DFT results

formula & space group & system & functional & donor level below the CBM [eV] & E_A − E_V [eV] & trap depth of the deepest defect level, relative to the nearest band edge [eV] \\
\hline
orthorhombic ZnSr₂S₃ & Pnma & copper dopant on a zinc site (Cu(Zn)) & r²SCAN, against HSE06's band edges & 2.94 & 1.12 & 1.12 \\